First-principles data

La2NiPtSi2 (Pc)
functional: optB88-vdW
remark: doubtful: it includes the strain energy of another functional's geometry
LaNiSi–LaPtSi mixing energy (I41md endmembers as reference): -0.379 meV atom⁻¹